{"formula": "CH3OH on Rh(211) in the presence of preadsorbed Cp (1.7 × 10¹⁴ cm⁻²)", "case": "1.78 nm² cell", "xc": "rev-vdW-DF2", "remark": "the search may have missed a lower arrangement of the layer", "nearest-neighbour O_ads–Rh_surf distance [angstrom]": 2.34, "C–H bond length in the adsorbate [angstrom]": 1.10, "C–O bond length in the adsorbate [angstrom]": 1.44, "O–H bond length in the adsorbate [angstrom]": 0.99}